Simulation summary

GGA-PBEsol predicts that the band of the bend of CH bonded to two C and Hf (the highest in wavenumber of 5 such; 2 modes per cell) at the reacting site after the step O-H* + Hf(MeCp)2Me(OMe) → O-Hf(MeCp)2(OMe)* + CH4 on SiO<sub>2</sub>(101) (α-cristobalite, 4.9 single silanols/nm²) (cell covering 1.6 square nanometres) (remark: not checked against measurements; the product may have lower forms) has an out-of-plane IR intensity per cell of 3.0 km/mol.
GGA-PBEsol gives the band of the umbrella of SiH3 bonded to Ge (one mode per cell) at the reacting site after the step SiH3Cl(g) → SiH3* + Cl* (at neighbouring atoms of two dimers in one row (bare Ge and bare Ge)) on Si(001)-(2×1):H surface (termination intact outside the sites involved) (cell covering 2.4 square nanometres) (remark: not checked against measurements; the product may have lower forms; rough, from few k-points) an integrated IR absorption intensity per cell, summed over both in-plane polarisations of 130 km/mol.